First-principles data

1. Cd2Be4S3Se3 [P3m1, no. 156]: PET-MAD-S 1.6 (machine-learned potential) (remark: without LO-TO splitting) highest Γ-point phonon frequency 646 cm-1
2. InNi2Si2 [I4/mmm], on the lattice of MgNi2Si2: HISS near-Fermi-level density of states (DOS, window half-width ≈ 0.2 eV) 0.396 states/eV per atom
3. Mn3Co4Zn [R-3m, no. 166]: DFT (LDA) magnetic moment 1.40 μB per atom
4. PtNi [R-3m, no. 166], +1% biaxial strain parallel to (11-20): hybrid DFT (HSE06) lowest optical phonon frequency at Γ (imaginary shown as negative) 128.9 cm-1
5. La2CoNiSe6 [R-3, no. 148]: hybrid DFT (HSE06) calculated E_gap 0.00 eV
6. BaSrZr2O6 [I-42m, no. 121]: DFT (r2SCAN) direction-averaged optical dielectric constant 4.372, long-wavelength refractive index n_∞ averaged over polarisation directions 2.091, linear birefringence (e-ray index minus o-ray index) 0.021
7. Al3PAsSb [C222, no. 21], under uniaxial strain of -2% in the [010] direction: DFT (r2SCAN) (remark: without LO-TO splitting) highest Γ-point phonon frequency 405 cm-1
8. VHfS4 [P-6m2, no. 187]: HSE06+D3(BJ) atomic volume 18.8 Å3/atom
9. Mg2STe [P3m1, no. 156], +1.5% biaxial strain parallel to (0001): PBEsol on HSE06 bands + SOC μ_n (directional avg., T = 300 K) 192.1 cm²/Vs, mean mobility of electrons parallel to the strained plane at T = 300 K 190.0 cm²/Vs, μ_e at 300 K (⊥ strained plane) 196.2 cm²/Vs, direction-averaged hole drift mobility at 300 K 29.29 cm²/Vs, average hole mobility in the strained plane at 300 K 43.11 cm²/Vs
10. magnesium boron nitride [P4/mmm, no. 123]: hybrid DFT (HSE06) calculated minimum direct band gap 1.500 eV
11. SrMg5P4 [P-3m1, no. 164]: SG4 atomic volume 20.8 Å3/atom
12. Pb6S3SeTe2 [C2/m, no. 12], shear strain of +5.4% between the [010] and [100] directions: hybrid DFT (HSE06) calculated E_gap 0.74 eV
13. VInSbF6 [P3], -1% biaxial strain in the (0001) plane: r2SCAN+rVV10 largest single-site spin moment (m_max) 2.353 μ_B, E(ε) − E(0) 0.836 meV/atom, average in-plane normal stress (+ tensile, − compressive) -0.836 GPa
14. Na2TlInF6 [R3], +1.5% shear strain between [0001] and [11-20]: DFT-PBEsol E(ε) − E(0) 0.145 meV/atom, shear component of the stress tensor 0.191 GPa
15. Cu3VSSe3 [R3m, no. 160]: DFT-PBEsol c13 29.46 GPa, c33 68.65 GPa, c44 28.73 GPa, isotropic Poisson ratio (VRH) 0.259, polycrystalline longitudinal sound velocity 3.844 km s⁻¹, transverse elastic wave velocity in the polycrystal 2.193 km s⁻¹
16. La2CuAuZn4SnGe [Amm2, no. 38]: PET-OMAD-S (machine-learned potential) formation energy per atom -0.50 eV atom⁻¹